DFT results

1. Hf2OsIn (P4/mmm, #123), on the lattice of Hf2FeIn: DFT (PBEsol) density of electronic states g(E) within roughly 0.2 eV on either side of the Fermi level 0.691 states/eV per atom
2. Ta4VWMn2 (P4/mmm): DFT (PBEsol) density of electronic states g(E) within roughly 0.2 eV on either side of the Fermi level 0.630 states/eV per atom